1. 4H-zinc sulphide [P6$_3$mc]: DFT (r2SCAN) shear modulus 36 GPa, modulus of elasticity 93 GPa [measured: ZnS (phase not stated): Young's modulus = 74.5 GPa (FLIR grade); ZnS (sphalerite, F-43m): shear modulus = 32.3 GPa (isotropic polycrystalline average)]
2. Mo$_8$Si$_{15}$As [P4mm]: DFT (LDA) shear modulus 182 GPa, modulus of elasticity 429 GPa
3. Pt$_7$Zn [Fm$\bar{3}$m]: DFT (r2SCAN) shear modulus 69 GPa, modulus of elasticity 189 GPa
4. Na$_7$Be$_8$MnSiO$_4$(AsO$_4$)$_7$ [I$\bar{4}$]: DFT (r2SCAN) shear modulus 42 GPa, modulus of elasticity 106 GPa
5. Nb$_3$Mo$_2$Si$_3$C [P6$_3$/mcm]: DFT (r2SCAN) shear modulus 120 GPa, modulus of elasticity 308 GPa
6. Na$_6$WO$_4$(O$_2$)$_2$ [P2$_1$/m]: DFT (r2SCAN) shear modulus 15 GPa, modulus of elasticity 40 GPa
7. K$_2$ZnSiSe$_4$ [I$\bar{4}$2m]: DFT (r2SCAN) shear modulus 17 GPa, modulus of elasticity 41 GPa
8. CsNb$_3$O$_6$ [P$\bar{6}$2m]: DFT (r2SCAN) shear modulus 38 GPa, modulus of elasticity 98 GPa
9. SnSi$_2$S$_5$ [P4$_1$2$_1$2]: r²SCAN+rVV10 shear modulus 19 GPa, modulus of elasticity 48 GPa
10. NbIn [P4/nmm]: r²SCAN+rVV10 shear modulus 53 GPa, modulus of elasticity 140 GPa
11. Ga$_3$AlO$_6$ [P$\bar{1}$]: DFT (r2SCAN) shear modulus 88 GPa, modulus of elasticity 228 GPa
12. Tl$_5$Cu$_4$Sc$_{10}$Se$_4$S$_{16}$ [P2/m]: r²SCAN+rVV10 shear modulus 30 GPa, modulus of elasticity 76 GPa